At the r2SCAN, quasi-harmonic to first order level, ordered Sr0.5Ca0.5Tl3 [P4/mmm, no. 123] shows a r²SCAN orientation-averaged coefficient of linear thermal expansion at room temperature of 34.0 ×10⁻⁶ K⁻¹, a r2SCAN-calculated mean Grüneisen constant at room temperature of 2.44 and an αV BT (300 K, r²SCAN) of 3.47 MPa/K.
According to optB86b-vdW, (NO)(BF4) [Cm] has a density of 2.12 g/cm3 and a decomposition energy (negative if stable) of -50 meV/atom. When (NO)(BF4) (rhombic, Pnma) is measured, the density is 2.185 g/cm³ (298 K).
According to r2SCAN+rVV10, Li2Mg4Hf9N14 [P-3m1, no. 164] has a net spin moment of 0.00 μ_B/atom.
According to r2SCAN+rVV10, La2Ga2Te [P63/mmc] has a volume of 28.0 Å^3/atom.
According to r2SCAN+rVV10, Tb2CdO2Cl4 [P-3m1, no. 164] has a density of 5.28 g/cm3 and a decomposition energy (negative if stable) of 17 meV/atom.
According to HSE06, KTaSiO5 [P4_1, no. 76] has a calculated direct band gap of 5.71 eV and a calculated band gap including spin-orbit coupling of 5.62 eV.
At the r²SCAN level, NaTiON [Pmmn, no. 59] shows a net spin moment of 0.00 μ_B/atom.
At the r2SCAN, for the best-conducting or the mean polarisation level, Heusler Cu2HfAl [Fm-3m, no. 225] shows a photon energy at which the interband ε2 reaches 1 for the best-conducting or the mean polarization of 0.48 eV and an Epl of the lowest plasmon mode (best-conducting or average polarization) of 16.36 eV.
At the r2SCAN+rVV10 level, Pt5Bi8I3 [C2/m, no. 12] shows a density of 11.02 g/cm3, a decomposition energy (negative if stable) of 28 meV/atom, a cohesive energy of 3.76 eV/atom and a DOS at EF of 0.24 per eV per atom.
According to r2SCAN+rVV10, CdPo (cadmium polonide) [F-43m, no. 216] has a net spin moment of 0.00 μ_B/atom.
At the GW (G₀W₀@r2SCAN) level, ordered In1.5Al0.5Se3 [Pm, no. 6] shows a calculated bandgap energy of 1.72 eV.
According to HSE06, K2Lu2SnO6 [Cmcm] has a calculated direct band gap of 4.90 eV.
According to r²SCAN, Li3Ir [P6/mmm, no. 191] has a density of 6.54 g/cm3, a cohesive energy of 3.07 eV/atom and a DOS at EF of 0.349 per eV per atom.
At the HSE06 level, NaZnSb (sodium zinc antimonide) [Pnma, no. 62] shows a calculated bandgap energy of 0.89 eV.
At the PET-MAD, harmonic, on a structure that the potential relaxed and DFT didn't level, ThBN [Cmcm, no. 63] (element: B) shows an rms displacement of B along one axis at 298 K from a machine-learned potential of 0.068 Å.
According to HSE06, Tl4Ge3Te5 [P1, no. 1] has a calculated direct band gap of 1.35 eV.